Simulation summary

dissociation of ReO2Cl into ReOCl and O in the gas phase by PBE0-D3(BJ)//ωB97X-D3(BJ) (remark: not checked against measurements) => bond dissociation energy at 0 K 6.62 eV
reaction Hf(OH)4(g) → Hf(OH)3(g) + OH(g) by ωB97M-V//ωB97X-D3(BJ) (remark: not checked against measurements) => bond dissociation energy at 0 K 5.66 eV
reaction CF3CH2I(g) → CF3(g) + CH2I(g), parent molecule: 1,1,1-trifluoro-2-iodoethane by r²SCAN-D4//ωB97X-D3(BJ) (remark: not checked against measurements) => bond dissociation energy at 0 K 3.74 eV
gas-phase dissociation iBu → C3H6 + CH3, parent molecule: isobutyl radical by PBE0-D3(BJ)//ωB97X-D3(BJ) (remark: not checked against measurements) => bond dissociation energy at 0 K 1.05 eV
gas-phase dissociation BEtCl2 → BEtCl + Cl by B2GP-PLYP-D3(BJ)//ωB97X-D3(BJ) (remark: not checked against measurements) => bond dissociation energy at 0 K 5.15 eV
reaction TaCl4(NC4H8)(g) → TaCl4(g) + NC4H8(g), ligand: pyrrolidino by ωB97M-V//ωB97X-D3(BJ) (remark: not checked against measurements) => bond dissociation energy at 0 K 3.24 eV
the gas-phase dissociation CH2FCH2 → C2H3F + H, parent molecule: 2-fluoroethyl radical by CCSD(T)//ωB97X-D3(BJ) (remark: not checked against measurements) => bond dissociation energy at 0 K 1.35 eV
dissociation of GeF3I into GeF3 and I in the gas phase by CCSD(T)//ωB97X-D3(BJ) (remark: not checked against measurements) => bond dissociation energy at 0 K 2.78 eV
gas-phase dissociation OSiMe3 → Si(O)Me2 + CH3, parent molecule: trimethylsiloxyl radical by ωB97M-V//ωB97X-D3(BJ) (remark: not checked against measurements) => bond dissociation energy at 0 K 1.11 eV
gas-phase dissociation Si(OEt)4 → Si(OEt)3 + OEt by ωB97M-V//ωB97X-D3(BJ) (remark: not checked against measurements; a structure keeps a stray imaginary mode) => bond dissociation energy at 0 K 5.36 eV
dissociation of GaH2(NH3) into GaH(NH3) and H in the gas phase by PBE0-D3(BJ)//ωB97X-D3(BJ) (remark: not checked against measurements) => bond dissociation energy at 0 K 1.96 eV
dissociation of SnHCl3 into SnCl3 and H in the gas phase by PBE0-D3(BJ)//ωB97X-D3(BJ) (remark: not checked against measurements) => bond dissociation energy at 0 K 2.79 eV
the gas-phase dissociation AlMe2(NHMe) → AlMe(NHMe) + CH3 by B2GP-PLYP-D3(BJ)//ωB97X-D3(BJ) (remark: not checked against measurements) => bond dissociation energy at 0 K 3.48 eV
gas-phase dissociation Zr(CF3)(OMe)3 → Zr(CF3)(OMe)2 + OCH3 by PBE0-D3(BJ)//ωB97X-D3(BJ) (remark: not checked against measurements) => bond dissociation energy at 0 K 4.78 eV
gas-phase dissociation Ta(NEtMe) → Ta + NEtMe by B2GP-PLYP-D3(BJ)//ωB97X-D3(BJ) (remark: not checked against measurements; spin-contaminated; an atom's spin-orbit lowering may be too small) => bond dissociation energy at 0 K 3.58 eV
dissociation of SiHBr into SiBr and H in the gas phase by B2GP-PLYP-D3(BJ)//ωB97X-D3(BJ) (remark: not checked against measurements) => bond dissociation energy at 0 K 2.98 eV
Nb + NH2 dissociation channel of the isolated Nb(NH2) molecule by ωB97M-V//ωB97X-D3(BJ) (remark: not checked against measurements) => bond dissociation energy at 0 K 3.84 eV
the gas-phase dissociation GeMe3F → GeMe2F + CH3 by ωB97M-V//ωB97X-D3(BJ) (remark: not checked against measurements) => bond dissociation energy at 0 K 3.46 eV
gas-phase dissociation AsH2(OEt) → AsH(OEt) + H by CCSD(T)//ωB97X-D3(BJ) (remark: not checked against measurements) => bond dissociation energy at 0 K 2.99 eV
the gas-phase dissociation Ti(NCO)4 → Ti(NCO)3 + NCO by r²SCAN-D4//ωB97X-D3(BJ) (remark: not checked against measurements) => bond dissociation energy at 0 K 4.36 eV
dissociation of TiOF into TiO and F in the gas phase by B2GP-PLYP-D3(BJ)//ωB97X-D3(BJ) (remark: not checked against measurements) => bond dissociation energy at 0 K 5.79 eV
gas-phase dissociation B(vinyl)2 → B(vinyl) + C2H3 by CCSD(T)//ωB97X-D3(BJ) (remark: not checked against measurements) => bond dissociation energy at 0 K 3.83 eV
the gas-phase dissociation PhNO2 → C6H4NO2 (SMILES O=[N+]([O-])c1[c]cccc1) + H, parent molecule: nitrobenzene by ωB97M-V//ωB97X-D3(BJ) (remark: not checked against measurements) => bond dissociation energy at 0 K 4.96 eV
gas-phase dissociation TiCl(NMe2) → TiCl + NMe2 by ωB97M-V//ωB97X-D3(BJ) (remark: not checked against measurements) => bond dissociation energy at 0 K 3.49 eV
dissociation of SnCl2(OH2) into SnCl(OH2) and Cl in the gas phase by CCSD(T)//ωB97X-D3(BJ) (remark: not checked against measurements) => bond dissociation energy at 0 K 4.15 eV
dissociation of SiH(CF3) into Si(CF3) and H in the gas phase by r²SCAN-D4//ωB97X-D3(BJ) (remark: not checked against measurements) => bond dissociation energy at 0 K 3.12 eV
Y + SH dissociation channel of the isolated Y(SH) molecule by ωB97M-V//ωB97X-D3(BJ) (remark: not checked against measurements; an atom's spin-orbit lowering may be too small) => bond dissociation energy at 0 K 3.85 eV
reaction NiF(OH)(g) → NiF(g) + OH(g) by B2GP-PLYP-D3(BJ)//ωB97X-D3(BJ) (remark: not checked against measurements) => bond dissociation energy at 0 K 3.69 eV
reaction Ca(O2CH)2(g) → Ca(O2CH)(g) + O2CH(g) by PBE0-D3(BJ)//ωB97X-D3(BJ) (remark: not checked against measurements) => bond dissociation energy at 0 K 5.57 eV
dissociation of CrO2Cl into CrO2 and Cl in the gas phase by CCSD(T)//ωB97X-D3(BJ) (remark: not checked against measurements; some of this molecule's thresholds have a large triples correction; spin-contaminated) => bond dissociation energy at 0 K 3.69 eV
gas-phase dissociation CuCl(C2Me2) → CuCl + MeC≡CMe, C2Me2: 2-butyne by B2GP-PLYP-D3(BJ)//ωB97X-D3(BJ) (remark: not checked against measurements) => bond dissociation energy at 0 K 1.88 eV
gas-phase dissociation SnH(OMe)3 → Sn(OMe)3 + H by PBE0-D3(BJ)//ωB97X-D3(BJ) (remark: not checked against measurements) => bond dissociation energy at 0 K 2.81 eV